Crystal & System & Theory & Remark & Result \\
\hline
α-cristobalite SiO2(101) with 4.9 F per nm² & one impact of a neutral 50 eV Ar atom, incident along the normal, aimed at a point 0.1 Å from the highest Si atom, on a line that passes 0.72 Å from F 1.3 Å above the top and 0.10 Å from Si 0.1 Å below the top, slab at 0 K, depths below the host's highest atom, negative above it & r²SCAN molecular dynamics & one trajectory, not a mean & nearest-neighbor distance d_NN of the projectile at 26.2 fs 1.76 Å; nearest-neighbor distance d_NN of the projectile at 37.8 fs 1.89 Å; nearest-neighbor distance d_NN of the projectile at 65.9 fs 3.02 Å; nearest-neighbor distance d_NN of the projectile at 94.2 fs 2.41 Å; nearest-neighbor distance d_NN of the projectile at 140.2 fs 3.32 Å; nearest-neighbor distance d_NN of the projectile at 168.9 fs 3.73 Å \\
clean TiN(100) surface & one impact of a neutral 50 eV Ar atom, incident along the normal, aimed at a point 0.1 Å from the middle of the widest gap between the top atoms, on a line that passes 1.40 Å from N at the top and 1.58 Å from N at the top, slab at 0 K, depths below the host's highest atom, negative above it & r²SCAN molecular dynamics & one trajectory, not a mean & nearest-neighbor distance d_NN of the projectile at 29.7 fs 1.72 Å; nearest-neighbor distance d_NN of the projectile at 94.5 fs 2.69 Å; nearest-neighbor distance d_NN of the projectile at 137.8 fs 2.62 Å; nearest-neighbor distance d_NN of the projectile at 159.8 fs 2.90 Å; nearest-neighbor distance d_NN of the projectile at 190.6 fs 4.50 Å \\